Calculated properties

- zinc cadmium selenide (ZnCd2Se3) [No. 156], -1% axial strain in the [0001] direction: PBEsol+U strain energy Es 0.596 meV/atom, σ_uniaxial (tensile > 0) -0.720 GPa
- Al4BP5 [No. 160]: PET-OMAD-S (machine-learned potential) E_f -0.38 eV per atom
- sodium titanium chromium telluride (Na2TiCrTe4) [No. 10]: r2SCAN+rVV10 E_f -0.85 eV per atom
- ordered HgSe0.5S0.5 [No. 65]: r2SCAN+D3(BJ)-ATM atomic volume 28.8 Å^3/atom